the gas-phase dissociation CH2Ph⁻ → C7H6 (SMILES [CH]c1ccccc1) + H⁻, parent molecule: benzyl radical | ωB97M-V//ωB97X-D3(BJ) (remark: not checked against measurements; a ground state's spin is unsure) | dissociation energy at 0 K 4.82 eV
gas-phase dissociation IrCp(OH2)⁺ → IrCp⁺ + H2O | ωB97M-V//ωB97X-D3(BJ) (remark: not checked against measurements) | dissociation energy at 0 K 1.61 eV
dissociation of SeO2Cl2⁻ into SeOCl2 and O⁻ in the gas phase | ωB97M-V//ωB97X-D3(BJ) (remark: not checked against measurements) | dissociation energy at 0 K 4.26 eV
Cl loss from ZnCl(OH)⁺ to give Zn(OH)⁺ in the gas phase | ωB97M-V//ωB97X-D3(BJ) (remark: not checked against measurements) | dissociation energy at 0 K 2.05 eV
gas-phase reaction SiCl(NCO)⁻ → Si(NCO)⁻ + Cl | ωB97M-V//ωB97X-D3(BJ) (remark: not checked against measurements) | dissociation energy at 0 K 4.48 eV
gas-phase dissociation GeCl2(NMe2)⁺ → GeCl2⁺ + NMe2 | ωB97M-V//ωB97X-D3(BJ) (remark: not checked against measurements) | dissociation energy at 0 K 3.91 eV
gas-phase dissociation AlCpMe2⁻ (rearranged) → AlCpMe + CH3⁻ | ωB97M-V//ωB97X-D3(BJ) (remark: not checked against measurements; the ion is at best metastable) | dissociation energy at 0 K 3.18 eV
dissociation of GeHF2⁻ into GeF2 and H⁻ in the gas phase | ωB97M-V//ωB97X-D3(BJ) (remark: not checked against measurements) | dissociation energy at 0 K 2.83 eV
unimolecular dissociation pathway YO(OH)⁻ → OH⁻ + YO in vacuum | ωB97M-V//ωB97X-D3(BJ) (remark: not checked against measurements) | dissociation energy at 0 K 3.88 eV
gas-phase reaction CClBr3⁻ → CBr3⁻ + Cl | ωB97M-V//ωB97X-D3(BJ) (remark: not checked against measurements) | dissociation energy at 0 K 2.11 eV
loss of neutral SiH3 from gas-phase In(SiH3)⁺ to give In⁺ | ωB97M-V//ωB97X-D3(BJ) (remark: not checked against measurements) | dissociation energy at 0 K 0.66 eV
AlCl⁺ formation via neutral loss of AsH3 from AlCl(AsH3)⁺ in the gas phase | ωB97M-V//ωB97X-D3(BJ) (remark: not checked against measurements) | dissociation energy at 0 K 1.52 eV
the gas-phase dissociation OsH3⁺ → OsH2 + H⁺ | ωB97M-V//ωB97X-D3(BJ) (remark: not checked against measurements) | dissociation energy at 0 K 7.98 eV
gas-phase dissociation SiMeI2⁺ → SiMeI⁺ + I | ωB97M-V//ωB97X-D3(BJ) (remark: not checked against measurements) | dissociation energy at 0 K 3.16 eV
reaction NbI5⁺(g, rearranged) → NbI4⁺(g) + I(g) | ωB97M-V//ωB97X-D3(BJ) (remark: not checked against measurements) | dissociation energy at 0 K 0.28 eV
gas-phase dissociation Mo(NtBu)(NMe2)⁺ → Mo(NtBu) + NMe2⁺ | ωB97M-V//ωB97X-D3(BJ) (remark: not checked against measurements; a ground state's spin is unsure; the ion is taken intact, though it has a lower isomer) | dissociation energy at 0 K 5.97 eV